crystal; symmetry; case; method; result
Co2FeAl; Fm-3m; (110) surface, 6.0 Å film; PET-OMat-S (machine-learned potential); surface energy γ 2.3 J m⁻²
V2CAs; P63/mmc; (11-20) surface, 4.6 Å film; DFT-PBEsol; surface energy γ 2.5 J m⁻²
hexagonal Zr2TaC; P63/mmc; neutral Zr vacancy (VZr), supercell size: 32 atoms; DFT-r2SCAN; "mean radial displacement of the defect's first coordination shell (positive outward) 0.124 Å; largest atomic shift in the host crystal 0.180 Å"
indium (In); -; slab cut parallel to the (110) plane, t ≈ 15 Å, outermost In atoms replaced with Sb; DFT-PBE; "mean nearest-neighbour (NN) spacing 3.331 Å; geometric thickness (center to center of the outermost atoms) 12.32 Å; distance from a substituted site to the nearest host atom in the film 3.316 Å"